| formula | method | remark | result |
|---|---|---|---|
| C in fcc Rh: grain-boundary diffusion, Σ9 (114)[1-10] symmetric tilt | RPBE | the same calculation in r2SCAN missed its lab check | migration barrier of the interstitial C (along [1-10]) 0.77 eV; migration barrier of the interstitial C (along [22-1]) 1.79 eV |
| C diffusion along the Σ3 (112)[1-10] symmetric tilt grain boundary in fcc Cu | RPBE | the same calculation in r2SCAN missed its lab check | migration barrier of the interstitial C (along [1-10]) 0.48 eV; migration barrier of the interstitial C (along [11-1]) 1.19 eV |
| GB diffusion of C in the Σ5 (210)[001] symmetric tilt GB of fcc Au | GGA-PBEsol | the same calculation in r2SCAN missed its lab check | migration barrier of the interstitial C (along [001]) 0.31 eV; migration barrier of the interstitial C (along [1-20]) 0.41 eV |